First-principles data

r²SCAN run on monoclinic Sr₂Ag(BO₃)₂ [C2/m, no. 12] finished: V/N = 13 Å^3/atom
r2SCAN and r2SCAN+rVV10 run on orthorhombic K₃OCl [Pnma, no. 62] finished: optical dielectric constant = 2.58, ionic part of the relative permittivity = 6.07, real part of the refractive index = 1.61, birefringence δ = 0.003, electronic zero-frequency reflectivity R(0) = 0.054, electronic polarisability = 10.8 Å³ per formula unit